compound & system & method & remark & harmonic freq. (intensity-weighted avg.) [cm⁻¹] \\
\hline
hydrogen-terminated Si(001) 2×1 surface & band of the bend of GeH bonded to Ge and two Si (4 modes per cell) at the reacting site after the step H* + H* → H2(g) (with one atom from each of two neighbouring top atoms that aren't dimerised (GeH-H and GeH-H); each site atom also has an outer H), cell covering 2.4 square nanometres & rev-vdW-DF2 & the product may have lower forms & 541 \\
α-cristobalite SiO2(101) with 4.9 NH2 per nm² & band of the scissor of NH2 bonded to Si (7 modes per cell) at the reacting site before the step N-H* + HfCl4 → N-HfCl3* + HCl, 1.6 nm² cell & HSE06-D3(BJ) & such values missed their lab check in r2SCAN+rVV10; one of several forms of this termination & 1586 \\